Q: What does DFT-r2SCAN give for 3C-SiC in #216?
A: The shear modulus (Hill average) is 204.4 GPa, the Young's modulus (Hill average) is 471.7 GPa, the elastic constant C11 is 414.2 GPa, the elastic constant C12 is 133.5 GPa, the elastic constant C44 is 263.1 GPa and the Poisson's ratio (Hill average) is 0.154.
Experimentally, SiC (F-43m) has a shear modulus of 168.3 GPa (β, cubic), a Young's modulus of 400 GPa (β, ceramic), a C11 of 390 GPa (cubic), a C12 of 142 GPa (cubic), a C44 of 256 GPa (cubic) and a Poisson's ratio of 0.17 (3C, 298 K, isotropic aggregate average from single-crystal elastic constants).

Q: What does PET-OMAD-S (machine-learned potential) give for Zn2SiO4 in #164?
A: The shear modulus (Hill average) is 30.23 GPa, the Young's modulus (Hill average) is 84.48 GPa, the elastic constant C11 is 153.7 GPa, the elastic constant C12 is 128.0 GPa, the elastic constant C13 is 95.08 GPa and the elastic constant C33 is 327.4 GPa.